Computed values

Crystal; Case; Method; Remark; Activation barrier (from the adsorbed state) [eV]; Transition-state energy (relative to the separated reactants) [eV]; Reverse barrier (from the adsorbed products) [eV]; Overall barrier (largest rise from any state to a later one, desorption included) [eV]
(101)-oriented α-cristobalite SiO2 with 4.9 single surface silanol groups per square nanometer; "etch step (*O)3Ge(OH) + HF(g) + H2O(g) → (*O)3GeF + H2O(g) + H2O(g) (HF replacing OH, with H2O as the proton's relay; Ge in place of the reacting Si atom), 1.63 nm² supercell"; HSE06-D3(BJ)//r2SCAN+rVV10; "r2SCAN+rVV10 missed its lab check on barriers; a lower path may exist"; 0.84; -0.42; 0.70; 1.18
mono-Cl-terminated Si(100)-(2×1) (one Cl bonded to each dimer atom); "etch step (*Si)SiCl3 + HCl(g) → *SiH + SiCl4(g) (HCl breaking the last Si-Si back bond; once the site has reacted with 2 HCl), surface unit cell of 1.18 nm²"; RPBE//r2SCAN+rVV10; "r2SCAN+rVV10 missed its lab check on barriers; a higher saddle may lie on the way; a lower path may exist; includes the strain of a crowded layer; other bonds change too"; 2.17; 2.25; 4.79; 2.25